| Formula | System | Method | Remark | Nuclear quadrupole coupling constant C_Q of ¹⁷O [MHz] |
|---|---|---|---|---|
| amorphous InGaZnO4 | O atom (bonded to 3 Ga; 3.66 Å from the defect) at an O vacancy holding two H (charge +2; as one H on metal and a hydroxyl; the missing O was bonded to 2 In and 1 Ga; nearest metals Ga at 1.8 Å, In at 2.1 Å, In at 3.0 Å, Ga at 3.7 Å and Ga at 3.7 Å) | HSE06 on r2SCAN geometries | such values missed their lab check; a learned potential made the glass | 5.07 |